Computed values

Compound & Space group & Theory & Result \\
\hline
SnTeO4 & Cmmm & MACE-MPA-0+D3(BJ) (machine-learned potential) & volume 14 Å3/atom \\
Al$_{2}$NbTi$_{3}$C$_{2}$ & P3m1 & DFT-r2SCAN & N(E) within ~0.4 eV of E$_{F}$ 0.329 states/eV per atom \\